Within DFT-r2SCAN, Au2Si (C2/m) is found to have a minimum gold–silicon bond distance d_min of 2.45 Å.

Within r2SCAN+U, RaFeO₃ (No. 160) is found to have a minimum iron–oxygen bond distance d_min of 1.81 Å and a minimum radium–oxygen bond distance d_min of 2.91 Å.

Within DFT-r2SCAN, CrRh₃Ir₂ (No. 11) is found to have a minimum chromium–iridium bond distance d_min of 2.64 Å, a minimum rhodium–iridium bond distance d_min of 2.64 Å and a NN Rh–Rh separation of 2.67 Å.

Within DFT-r2SCAN, Mg₅ZnGa₂ (No. 194) is found to have a minimum zinc–gallium bond distance d_min of 2.52 Å, a minimum magnesium–zinc bond distance d_min of 2.67 Å and a minimum magnesium–gallium bond distance d_min of 2.77 Å.

Within DFT-r2SCAN, BaCaZrSnO6 (F-43m) is found to have a minimum tin–oxygen bond distance d_min of 2.04 Å, a minimum zirconium–oxygen bond distance d_min of 2.07 Å, a minimum barium–oxygen bond distance d_min of 2.91 Å and a minimum calcium–oxygen bond distance d_min of 2.91 Å.

Within DFT-r2SCAN, Rb₃NaCd₂F₉ (No. 164) is found to have a minimum cadmium–fluorine bond distance d_min of 2.13 Å, a minimum sodium–fluorine bond distance d_min of 2.23 Å and a minimum rubidium–fluorine bond distance d_min of 3.03 Å.

CdAl₂Te₃Se (No. 1) was studied in r2SCAN+rVV10, where its minimum aluminum–selenium bond distance d_min equals 2.41 Å, its minimum aluminum–tellurium bond distance d_min equals 2.62 Å and its minimum cadmium–selenium bond distance d_min equals 2.69 Å.

CdIn₅Ga₄ (No. 123) was studied in DFT-r2SCAN, where its minimum indium–gallium bond distance d_min equals 3.11 Å and its NN Cd–Cd separation equals 3.23 Å.

Within DFT-r2SCAN, Pd₅Pt₂ (No. 12) is found to have a NN Pd–Pd separation of 2.76 Å, a minimum palladium–platinum bond distance d_min of 2.76 Å and a NN Pt–Pt separation of 2.76 Å.

AuSbF₆ (No. 2) was studied in DFT-r2SCAN, where its minimum antimony–fluorine bond distance d_min equals 1.88 Å and its minimum gold–fluorine bond distance d_min equals 2.10 Å.

Ti₆IrSb (No. 200) was studied in DFT-r2SCAN, where its NN Ti–Ti separation equals 2.42 Å, its minimum titanium–iridium bond distance d_min equals 2.82 Å and its minimum titanium–antimony bond distance d_min equals 2.88 Å.

Within DFT-r2SCAN, Ti₄Pd (No. 139) is found to have a minimum titanium–palladium bond distance d_min of 2.75 Å and a NN Ti–Ti separation of 2.79 Å.

Within r2SCAN+U, Mg₃₀FeCrO₃₂ (No. 47) is found to have a minimum magnesium–oxygen bond distance d_min of 2.00 Å, a minimum chromium–oxygen bond distance d_min of 2.07 Å and a minimum iron–oxygen bond distance d_min of 2.08 Å.

Ni₈SnAs₂ (No. 2) was studied in DFT-r2SCAN, where its minimum nickel–arsenic bond distance d_min equals 2.27 Å and its minimum nickel–tin bond distance d_min equals 2.50 Å.

Within r2SCAN+rVV10, Cs₂Pt₃Po₄ (No. 69) is found to have a minimum platinum–polonium bond distance d_min of 2.71 Å and a NN Cs–Cs separation of 3.77 Å.

Ba2RhZrO6 (Fm-3m) was studied in DFT-r2SCAN, where its minimum rhodium–oxygen bond distance d_min equals 2.01 Å, its minimum zirconium–oxygen bond distance d_min equals 2.09 Å and its minimum barium–oxygen bond distance d_min equals 2.89 Å.

Within DFT-r2SCAN, YSnSi (Cmcm) is found to have a NN Si–Si separation of 2.45 Å, a NN Sn–Sn separation of 2.91 Å and a minimum yttrium–silicon bond distance d_min of 3.02 Å.

VMoCo₆ (No. 123) was studied in DFT-r2SCAN, where its NN Co–Co separation equals 2.47 Å, its minimum vanadium–cobalt bond distance d_min equals 2.48 Å and its minimum molybdenum–cobalt bond distance d_min equals 2.50 Å.

Within DFT-r2SCAN, ScCmO4 (P4/mmm) is found to have a minimum scandium–oxygen bond distance d_min of 2.23 Å and a Cm–O nearest-neighbor distance of 2.27 Å.

Ba₃AlSb₃ (No. 64) was studied in r2SCAN+rVV10, where its minimum aluminum–antimony bond distance d_min equals 2.72 Å, its minimum barium–aluminum bond distance d_min equals 3.43 Å and its minimum barium–antimony bond distance d_min equals 3.49 Å.

NpIrSn (No. 38) was studied in DFT-r2SCAN, where its minimum iridium–tin bond distance d_min equals 2.76 Å and its minimum neptunium–iridium bond distance d_min equals 2.91 Å.

Within DFT-r2SCAN, Au3Sn2Bi (P21/m) is found to have a minimum gold–tin bond distance d_min of 2.81 Å and a minimum gold–bismuth bond distance d_min of 2.93 Å.

Within DFT-r2SCAN, Ta₃FeRu₄ (No. 47) is found to have a minimum tantalum–ruthenium bond distance d_min of 2.59 Å and a minimum iron–ruthenium bond distance d_min of 2.70 Å.

rubidium triborate (No. 19) was studied in DFT-r2SCAN, where its minimum boron–oxygen bond distance d_min equals 1.35 Å and its minimum rubidium–oxygen bond distance d_min equals 2.83 Å.